| Crystal | Symmetry | Method | Remark | Density of states within about 0.2 eV of the Fermi level [states/eV per atom] |
|---|---|---|---|---|
| TiSTe | P63mc | DFT (PBE) | doubtful | 0.457 |
| rhombohedral TiNb₂TaN₄ | R3m | revPBE | - | 0.458 |